First-principles data

Compound; System; Theory; Remark; +4/+3 ionization level above the VBM of bixbyite In2O3 [eV]
V_O + 2H near the interface of a-Al2O3 on bixbyite In2O3(001); 7.3 Å into the bixbyite In2O3 from interface 1; TASK; "one site in one model; a metastable level in HSE06; the passivant doesn't stay bonded at the defect; an unsure charge correction; the same calculation in HSE06 missed its lab check"; 2.18